Calculated properties

gallium(III) phosphide (GaP), gallium-site zinc next to a hydrogen interstitial (Zn(Ga)–Hᵢ), charge 0, C3v symmetry, local vibrational mode: the highest of 4, mainly a stretch of P-H by RPBE at r2SCAN's lattice → harmonic vibrational frequency (64-site supercell, single k-point) 2420 1/cm
amorphous HfO2 with 6.7 OH per nm², reaction MoCl5 → MoCl4* + Cl* at a full inhibitor layer of aniline (bound by aniline + OH* → C6H6N* + H2O; 4.2 per nm²), 1.19 nm² cell by optB88-vdW//r2SCAN+rVV10 (remark: not checked against measurements; an unconfirmed saddle; one patch of a glass that a learned potential made) → energy of the transition state with respect to the separated reactants 0.95 eV, ETS(inhibited) − ETS(uninhibited), each at its best site 3.31 eV
gaseous MoH(CO)5, name: pentacarbonylhydridomolybdenum by ωB97X-D3(BJ) → net atomic charge of molybdenum in the Hirshfeld scheme 0.24 e, net atomic charge of hydrogen in the Hirshfeld scheme -0.10 e, algebraically smallest Hirshfeld charge of an individual carbon monoxide ligand -0.04 e, highest net charge on an individual carbonyl ligand from Hirshfeld population analysis -0.02 e, net Hirshfeld spin population at the Mo site 0.58, net Hirshfeld spin population at the H site 0.06
lone gold atom on a free-standing one-layer 1T-HfSe₂ membrane with two Se vacancies, one in each face and as near each other as possible, at the saddle point for penetration through the sheet by r2SCAN+rVV10 (remark: the spin state depends on the k-mesh) → Au magnetic moment (Hirshfeld) 0.01 μ_B, net magnetic moment (spin) 1 μ_B
mono-Br-terminated Si(100)-(2×1) (one Br bonded to each dimer atom), etch step (*Si)2SiBr2 + Br2(g) → (*Si)SiBr3 + *SiBr (Br2 breaking the Si-Si back bond; once the site has reacted with 1 Br2), surface unit cell of 1.18 nm² by HSE06-D3(BJ)//r2SCAN+rVV10 (remark: not checked against measurements; includes the strain of a crowded layer; one ligand starts as a bridge to another atom; other bonds change too) → ΔE from the separated reactants to the product -0.63 eV
perovskite BaSnO3, (111) film at 0% biaxial strain, space group R-3c, pseudocubic axes a ≤ b ≤ c, single domain at 0 K and fixed strain by LDA (remark: not checked against measurements; its symmetry isn't settled) → minimum eigenvalue of the total (electronic + ionic) dielectric tensor 20.1, principal static dielectric constant ε2 (ε1 ≤ ε2 ≤ ε3) 20.3, largest principal static dielectric constant 20.8
gaseous GeMe(OH)2, name: dihydroxo(methyl)germanium by binary-encounter-Bethe (BEB) theory on Hartree-Fock orbitals with an ωB97M-V threshold (remark: not checked against measurements) → total ionization cross section at an incident electron energy of 70 eV 9.33 Å², total ionization cross section at an incident electron energy of 100 eV 9.26 Å², total ionization cross section at an incident electron energy of 200 eV 7.56 Å², total ionization cross section at an incident electron energy of 500 eV 4.53 Å², total ionization cross section at an incident electron energy of 1000 eV 2.77 Å²
Si dangling bond backed by two Si and one Ge near the interface of the HfO₂/SiO₂ stack on Si₀.₇₅Ge₀.₂₅(001) strained to Si, 0.4 Å into the Si0.75Ge0.25 from interface 1, the upper (001) face of Si0.75Ge0.25 against SiO2, total charge 0, reaction: Si-H → H in one of that atom's back bonds by HSE06 (remark: one path at one site in one model; this method missed its lab check) → forward reaction barrier 1.70 eV, energy of the transition state relative to the final state 0.29 eV, energy of reaction (final minus initial state) 1.41 eV